Simulation summary

B3LYP-D4/C-PCM gives the second transition state in the aqueous cleavage of the Si-O bond of Si(CH3)3-OSi(OH)3 (a cluster model of a silylated oxide or low-k film) by OH⁻ with N(CH3)4⁺ (3 further explicit waters, etchant at 1 mol/L, its parts already together, associative path; at this point: Si-O breaks) an internuclear distance of the scissile Si–O bond to the leaving group of 2.383 angstrom and an imaginary frequency magnitude of 98 cm^-1.

B3LYP-D4/C-PCM predicts that the first activated complex formed as HF splits the silicon–oxygen bond of Si(OSiH$_{3}$)$_{2}$(OCH$_{3}$)-OSiH$_{3}$ (a cluster mimicking SiO$_{2}$) in aqueous solution (3 further explicit waters, etchant at 1 mol/L, associative path; at this point: Si-F forms and H transfer) has an internuclear distance of the scissile Si–O bond to the leaving group of 1.639 angstrom, an imaginary frequency magnitude of 193 cm^-1, a length of the partially formed Si-F bond of 2.134 angstrom and an angle between the forming bond and the leaving-group bond of 82 deg.

B3LYP-D4/C-PCM predicts that the first intermediate in the aqueous cleavage of the Si-O bond of Si(OH)F2-OSiH3 (a cluster model of SiO2) by NH2OH (by its O) (3 further explicit waters, etchant at 1 mol/L, associative path; at this point: adduct) has an internuclear distance of the scissile Si–O bond to the leaving group of 1.656 angstrom.

B3LYP-D4/C-PCM gives the first intermediate in the aqueous cleavage of the Si-O bond of Si(NH2)2(OH)-OSiH3 (a cluster model of silicon oxynitride) by water (3 further explicit waters, in pure water, associative path; at this point: adduct) an internuclear distance of the scissile Si–O bond to the leaving group of 1.735 angstrom.